Calculated properties

PBEsol run on amorphous SiO2 with 4.1 OH/nm², band of the antisymmetric deformation of CH3 bonded to O (6 modes per cell) at the reacting site before the step O-H* + O-Hf(OMe)3* → (O)2Hf(OMe)2* + MeOH (earlier: Hf(OMe)4 monomer binds at O-H and loses OMe as MeOH), 1.5 nm² cell (remark: such values missed their lab check in r2SCAN+rVV10; one small patch, and a learned potential made the glass) finished: harmonic freq. (intensity-weighted avg.) = 1420 cm-1